LDA gives a nanosheet of TiSe2 a density of states within about 0.2 eV of the Fermi energy of 0.340 states/eV per atom.
r2SCAN gives HfFe2 (Fd-3m) (spins parallel) a V/N of 14.5 Å^3/atom.